Computed values

At the optB88-vdW level, Sr2ScPt4Zn3 (space group C222) shows a density of states within about 0.4 eV of the Fermi energy of 0.437 states/eV per atom.
At the PBEsol+DMFT level, Co-site Ir in Heusler GaCo$_{2}$Fe (1 in 16) shows a largest persistent d-electron local moment in the paramagnet of 2.617 Bohr magnetons and a largest equal-time local magnetic moment of any d shell of 2.813 Bohr magnetons.